Calculations on an In atom (neighbours O at 2.07, 2.11, 2.12, 2.15 and 2.17 Å; nearest metal In at 3.24 Å; 4.57 Å from the defect) at an O vacancy holding one H (charge 0; as H on metal; the missing O was bonded to 2 In, 1 Ga and 1 Zn; nearest metals Zn at 1.7 Å, Ga at 1.9 Å, In at 2.3 Å, In at 2.6 Å and In at 3.9 Å) in amorphous InGaZnO4 with a low mass density of 5.24 g cm⁻³ with LAK on r2SCAN geometries (remark: not checked against measurements; a learned potential made the glass; the isotropic part lacks core polarization; this form is never the stable one in HSE06) yield an isotropic ¹¹⁵In HFCC of 83.0 MHz, a ¹¹⁵In HFCC (smallest-magnitude principal component) of 81.0 MHz, a ¹¹⁵In A-tensor principal value (middle by absolute value) of 81.0 MHz and a ¹¹⁵In HFCC (largest-magnitude principal component) of 87.0 MHz.